Computed values

At the DFT (r2SCAN) level, a CuInP2S6-type monolayer of CuAlP2Se6 (in a form with the mobile ion in the middle plane, moved towards the other metal, on the polar form's lattice) (remark: not checked against measurements) shows a ΔE relative to the polar state of 103.41 meV per 10-atom cell.
At the DFT-LDA level, a CuYP2S6 monolayer isostructural with monolayer CuInP2S6 (in a form that is antipolar, with alternate rows of cells reversed, on the polar form's lattice) (remark: not checked against measurements) shows a ΔE relative to the polar state of -75.3 meV per 10-atom cell.